DFT results

Sc₂TiBeC₄ (space group Immm); r2SCAN; bulk modulus 189 GPa
Cs2LiVO4 (space group Cmc21); r2SCAN; density 4.26 g/cm³; energy above competing phases -28 meV/atom; cohesive energy 4.82 eV/atom
CaBeC (space group Pnma); r2SCAN; volume 13.8 Å³/atom
Mn8FeGe (space group P21); r2SCAN; formation energy 0.01 eV/atom
RbHgCl₃ (space group Pm3̄m); r2SCAN; bulk modulus 34 GPa
Pt₂HfO₆ (space group P3̄1m); r2SCAN+rVV10; net magnetic moment 0.00 μB/atom
K2Be2O3 (space group I213); r2SCAN; net magnetic moment 0.00 μB/atom
VFe₂Ru (space group F4̄3m); r2SCAN; formation energy -0.14 eV/atom